Computed values

We ran r2SCAN+rVV10//rev-vdW-DF2 on solid Cu(tfac)2 (crystal of discrete molecules packed in P$\bar{1}$, 1 f.u. in the primitive cell) (remark: the same calculation in rev-vdW-DF2 missed its lab check on differences between like compounds) and found that its electronic sublimation energy (no vibrational corrections) is 149.7 kJ mol⁻¹ and its molar sublimation enthalpy Δ_subH_m(298 K) is 143.3 kJ mol⁻¹.
We ran r2SCAN-D4//rev-vdW-DF2 on the sublimation NbOCl3(s) → NbOCl3(g) (chain structure, space group P-421m, 4 formula units per primitive cell) (remark: the same calculation in rev-vdW-DF2 missed its lab check on differences between like compounds) and found that its electronic sublimation energy (no vibrational corrections) is 115.5 kJ mol⁻¹, its molar sublimation enthalpy Δ_subH_m(298 K) is 111.3 kJ mol⁻¹ and its ΔE$_{disp}$ (D4 part of the static sublimation energy) is 30.5 kJ mol⁻¹.
We ran rev-vdW-DF2 on the sublimation 1/2 Ga2(C8H14BO)2(Me)4(s) → GaBC10H20O(g) (C8H14BO has SMILES [O-]B1C2CCCC1CCC2) (molecular crystal, space group Ibam, 2 formula units per primitive cell) (remark: this method missed its lab check on differences between like compounds; this functional's sublimation energies depend on the pseudopotentials) and found that its electronic sublimation energy (no vibrational corrections) is 172.1 kJ mol⁻¹ and its molar enthalpy of sublimation at T = 298 K, taken as the electronic sublimation energy minus 2RT is 167.1 kJ mol⁻¹.
We ran PBE0-D4//rev-vdW-DF2 on solid In(py)Br3 (molecular solid, Pbca (No. 61), 8 formula units per unit cell) (remark: the same calculation in rev-vdW-DF2 missed its lab check on differences between like compounds; the crystal's structure is less sure, from a coarse mesh) and found that its electronic sublimation energy (no vibrational corrections) is 121.3 kJ mol⁻¹, its molar sublimation enthalpy Δ_subH_m(298 K) is 115.9 kJ mol⁻¹ and its ΔE$_{disp}$ (D4 part of the static sublimation energy) is 98.5 kJ mol⁻¹.
When solid Ti(C5Me5)(C7H15N2)(Me)2 (C7H15N2 has SMILES CCN=C[N-]C(C)(C)C) (hypothetical molecular crystal built by substitution in the Zr analogue's structure, P21/c, 4 f.u. in the primitive cell, crystallographic disorder replaced by an ordered arrangement) is calculated with PBE0-D4//rev-vdW-DF2 (remark: the same calculation in rev-vdW-DF2 missed its lab check on differences between like compounds), the electronic sublimation energy (no vibrational corrections) is 100.2 kJ mol⁻¹, the molar enthalpy of sublimation at T = 298 K, taken as the electronic sublimation energy minus 2RT is 95.3 kJ mol⁻¹ and the ΔE$_{disp}$ (D4 part of the static sublimation energy) is 121.1 kJ mol⁻¹.
We ran r2SCAN+rVV10//rev-vdW-DF2 on solid Hf(C5H5)2(OMe)Cl (molecular crystal, space group Pbca, 8 formula units per primitive cell, hypothetical packing copied from the Ti analogue) (remark: the same calculation in rev-vdW-DF2 missed its lab check on differences between like compounds) and found that its electronic sublimation energy (no vibrational corrections) is 117.2 kJ mol⁻¹ and its molar enthalpy of sublimation at T = 298 K, taken as the electronic sublimation energy minus 2RT is 112.2 kJ mol⁻¹.
When solid Ru(C5H4Cl)(C5H5) (C5H4Cl has SMILES Clc1cc[cH-]c1) (molecular crystal, space group P21/c, 8 formula units per primitive cell, hypothetical packing copied from the Fe analogue, an ordered model of a disordered crystal) is calculated with rev-vdW-DF2 (remark: this method missed its lab check on differences between like compounds; this functional's sublimation energies depend on the pseudopotentials), the electronic sublimation energy (no vibrational corrections) is 88.8 kJ mol⁻¹, the molar enthalpy of sublimation at T = 298 K, taken as the electronic sublimation energy minus 2RT is 83.8 kJ mol⁻¹, the negative of the intermolecular lattice energy is 90.5 kJ mol⁻¹ and the energy of the gas-phase optimised molecule relative to the isolated molecule in its crystal conformation is -1.7 kJ mol⁻¹.
When the sublimation Cu2(C8H17N2O)2(s) → Cu2(C8H17N2O)2(g) (C8H17N2O has SMILES COC(=NC(C)C)[N-]C(C)C) (crystal of discrete molecules packed in P$\bar{1}$, 4 f.u. in the primitive cell) is calculated with PBE0-D4//rev-vdW-DF2 (remark: the same calculation in rev-vdW-DF2 missed its lab check on differences between like compounds), the electronic sublimation energy (no vibrational corrections) is 127.6 kJ mol⁻¹, the molar enthalpy of sublimation at T = 298 K, taken as the electronic sublimation energy minus 2RT is 122.6 kJ mol⁻¹ and the ΔE$_{disp}$ (D4 part of the static sublimation energy) is 143.0 kJ mol⁻¹.
When solid Ru(C18H30)(cod) (C18H30 has SMILES CCc1c(CC)c(CC)c(CC)c(CC)c1CC) (crystal of discrete molecules packed in P$\bar{1}$, 2 f.u. in the primitive cell) is calculated with rev-vdW-DF2 (remark: this method missed its lab check on differences between like compounds; this functional's sublimation energies depend on the pseudopotentials), the electronic sublimation energy (no vibrational corrections) is 149.5 kJ mol⁻¹, the molar enthalpy of sublimation at T = 298 K, taken as the electronic sublimation energy minus 2RT is 144.5 kJ mol⁻¹, the negative of the intermolecular lattice energy is 157.1 kJ mol⁻¹ and the energy of the gas-phase optimised molecule relative to the isolated molecule in its crystal conformation is -7.6 kJ mol⁻¹.
When the sublimation Hf2(NMe2)8(s) → Hf2(NMe2)8(g) (crystal of discrete molecules packed in C2/c, 2 f.u. in the primitive cell) is calculated with PBE0-D4//rev-vdW-DF2 (remark: the same calculation in rev-vdW-DF2 missed its lab check on differences between like compounds), the electronic sublimation energy (no vibrational corrections) is 113.1 kJ mol⁻¹, the molar sublimation enthalpy Δ_subH_m(298 K) is 110.3 kJ mol⁻¹ and the ΔE$_{disp}$ (D4 part of the static sublimation energy) is 132.9 kJ mol⁻¹.
When solid Hf(C11H19NSi)Cl2 (C11H19NSi has SMILES CC(C)(C)[N-][Si](C)(C)c1ccc[cH-]1) (hypothetical molecular crystal built by substitution in the Ti analogue's structure, P$\bar{1}$, 2 f.u. in the primitive cell, crystallographic disorder replaced by an ordered arrangement) is calculated with r2SCAN-D4//rev-vdW-DF2 (remark: the same calculation in rev-vdW-DF2 missed its lab check on differences between like compounds), the electronic sublimation energy (no vibrational corrections) is 88.9 kJ mol⁻¹, the molar enthalpy of sublimation at T = 298 K, taken as the electronic sublimation energy minus 2RT is 83.9 kJ mol⁻¹ and the ΔE$_{disp}$ (D4 part of the static sublimation energy) is 58.4 kJ mol⁻¹.
We ran r2SCAN-D4//rev-vdW-DF2 on the sublimation 1/2 Ga2(C8H18As)2(Et)4(s) → GaAsC12H28(g) (C8H18As has SMILES CC(C)(C)[As-]C(C)(C)C) (hypothetical molecular crystal, P2/c, primitive cell containing 2 f.u., structure prototype: the In analog) (remark: the same calculation in rev-vdW-DF2 missed its lab check on differences between like compounds) and found that its electronic sublimation energy (no vibrational corrections) is 156.8 kJ mol⁻¹ and its molar sublimation enthalpy Δ_subH_m(298 K) is 149.8 kJ mol⁻¹.
When the direct conversion of solid Ta$_2$Cl$_{10}$ into Ta$_2$Cl$_{10}$ vapor (crystal of discrete molecules packed in C2/m, 3 f.u. in the primitive cell) is calculated with rev-vdW-DF2 (remark: this method missed its lab check on differences between like compounds; this functional's sublimation energies depend on the pseudopotentials), the electronic sublimation energy (no vibrational corrections) is 121.2 kJ mol⁻¹, the molar sublimation enthalpy Δ_subH_m(298 K) is 116.1 kJ mol⁻¹, the negative of the intermolecular lattice energy is 121.7 kJ mol⁻¹ and the energy of the gas-phase optimised molecule relative to the isolated molecule in its crystal conformation is -0.4 kJ mol⁻¹.
When the Pt(acac)2 crystal (crystal of discrete molecules packed in P$\bar{1}$, 1 f.u. in the primitive cell) is calculated with rev-vdW-DF2 (remark: this method missed its lab check on differences between like compounds; this functional's sublimation energies depend on the pseudopotentials), the electronic sublimation energy (no vibrational corrections) is 128.9 kJ mol⁻¹, the molar sublimation enthalpy Δ_subH_m(298 K) is 123.8 kJ mol⁻¹, the negative of the intermolecular lattice energy is 135.5 kJ mol⁻¹ and the energy of the gas-phase optimised molecule relative to the isolated molecule in its crystal conformation is -6.6 kJ mol⁻¹.
When solid Hf(C16H20)(BH4)2 (C16H20 has SMILES CC(C)(c1ccc[cH-]1)C(C)(C)c1ccc[cH-]1) (hypothetical molecular crystal, P$\bar{1}$, primitive cell containing 2 f.u., structure prototype: the Zr analog) is calculated with rev-vdW-DF2 (remark: this method missed its lab check on differences between like compounds; this functional's sublimation energies depend on the pseudopotentials), the electronic sublimation energy (no vibrational corrections) is 135.4 kJ mol⁻¹, the molar enthalpy of sublimation at T = 298 K, taken as the electronic sublimation energy minus 2RT is 130.4 kJ mol⁻¹, the negative of the intermolecular lattice energy is 138.1 kJ mol⁻¹ and the energy of the gas-phase optimised molecule relative to the isolated molecule in its crystal conformation is -2.7 kJ mol⁻¹.
We ran rev-vdW-DF2 on solid HfSn(OtBu)6 (molecular crystal, space group P3, 3 formula units per primitive cell) (remark: this method missed its lab check on differences between like compounds; this functional's sublimation energies depend on the pseudopotentials) and found that its electronic sublimation energy (no vibrational corrections) is 138.7 kJ mol⁻¹, its molar enthalpy of sublimation at T = 298 K, taken as the electronic sublimation energy minus 2RT is 133.8 kJ mol⁻¹, its negative of the intermolecular lattice energy is 146.4 kJ mol⁻¹ and its energy of the gas-phase optimised molecule relative to the isolated molecule in its crystal conformation is -7.7 kJ mol⁻¹.
We ran r2SCAN-D4//rev-vdW-DF2 on solid Os(tfac)2(CO)2 (hypothetical molecular crystal built by substitution in the Ru analogue's structure, P$\bar{1}$, 2 f.u. in the primitive cell, crystallographic disorder replaced by an ordered arrangement) (remark: the same calculation in rev-vdW-DF2 missed its lab check on differences between like compounds) and found that its electronic sublimation energy (no vibrational corrections) is 104.7 kJ mol⁻¹, its molar enthalpy of sublimation at T = 298 K, taken as the electronic sublimation energy minus 2RT is 99.8 kJ mol⁻¹ and its ΔE$_{disp}$ (D4 part of the static sublimation energy) is 63.2 kJ mol⁻¹.
When the sublimation 1/2 Cu2(C10H19N2)2(s) → CuC10H19N2(g) (C10H19N2 has SMILES CC(C)(C)N=C1CCC(C)(C)[N-]1) (crystal of discrete molecules packed in P21/c, 2 f.u. in the primitive cell) is calculated with rev-vdW-DF2 (remark: this method missed its lab check on differences between like compounds; this functional's sublimation energies depend on the pseudopotentials), the electronic sublimation energy (no vibrational corrections) is 309.2 kJ mol⁻¹ and the molar sublimation enthalpy Δ_subH_m(298 K) is 302.5 kJ mol⁻¹.
When solid Ru(C6H8)(C6H6) (C6H8 has SMILES C1=CCCC=C1) (crystalline molecular solid of P212121 symmetry, 4 formula units per primitive unit cell) is calculated with r2SCAN+rVV10//rev-vdW-DF2 (remark: the same calculation in rev-vdW-DF2 missed its lab check on differences between like compounds), the electronic sublimation energy (no vibrational corrections) is 107.2 kJ mol⁻¹ and the molar sublimation enthalpy Δ_subH_m(298 K) is 101.2 kJ mol⁻¹.
When solid Cu(C7H10)(tfac) (C7H10 has SMILES C=C(C)C#CCC) (molecular crystal, space group P-1, 2 formula units per primitive cell) is calculated with r2SCAN+rVV10//rev-vdW-DF2 (remark: the same calculation in rev-vdW-DF2 missed its lab check on differences between like compounds), the electronic sublimation energy (no vibrational corrections) is 131.7 kJ mol⁻¹ and the molar sublimation enthalpy Δ_subH_m(298 K) is 127.0 kJ mol⁻¹.
When solid Co(C7H10N2)2(C8H5F3NO)2 (C7H10N2 has SMILES CN(C)c1ccncc1, C8H5F3NO has SMILES [O-]C(=Cc1ccccn1)C(F)(F)F) (crystal of discrete molecules packed in P$\bar{1}$, 1 f.u. in the primitive cell) is calculated with r2SCAN+rVV10//rev-vdW-DF2 (remark: the same calculation in rev-vdW-DF2 missed its lab check on differences between like compounds; a free molecule has an imaginary mode), the electronic sublimation energy (no vibrational corrections) is 247.0 kJ mol⁻¹ and the molar sublimation enthalpy Δ_subH_m(298 K) is 242.0 kJ mol⁻¹.
We ran rev-vdW-DF2 on solid Mo(C10H9)(allyl)(CO)2 (C10H9 has SMILES Cc1cc2cccc[c-]2c1) (crystal of discrete molecules packed in P21/c, 4 f.u. in the primitive cell) (remark: this method missed its lab check on differences between like compounds; this functional's sublimation energies depend on the pseudopotentials) and found that its electronic sublimation energy (no vibrational corrections) is 111.9 kJ mol⁻¹, its molar enthalpy of sublimation at T = 298 K, taken as the electronic sublimation energy minus 2RT is 106.9 kJ mol⁻¹, its negative of the intermolecular lattice energy is 115.6 kJ mol⁻¹ and its energy of the gas-phase optimised molecule relative to the isolated molecule in its crystal conformation is -3.7 kJ mol⁻¹.
When solid Cu(thd)2 (molecular crystal, space group P21/c, 2 formula units per primitive cell) is calculated with r2SCAN+rVV10//rev-vdW-DF2 (remark: the same calculation in rev-vdW-DF2 missed its lab check on differences between like compounds), the electronic sublimation energy (no vibrational corrections) is 154.8 kJ mol⁻¹ and the molar sublimation enthalpy Δ_subH_m(298 K) is 151.5 kJ mol⁻¹.
We ran r2SCAN+rVV10//rev-vdW-DF2 on solid Al2Cu2(OtBu)8 (crystal of discrete molecules packed in P$\bar{1}$, 1 f.u. in the primitive cell) (remark: the same calculation in rev-vdW-DF2 missed its lab check on differences between like compounds; the crystal's bond lengths may be wrong, to judge by measurements) and found that its electronic sublimation energy (no vibrational corrections) is 181.2 kJ mol⁻¹ and its molar enthalpy of sublimation at T = 298 K, taken as the electronic sublimation energy minus 2RT is 176.3 kJ mol⁻¹.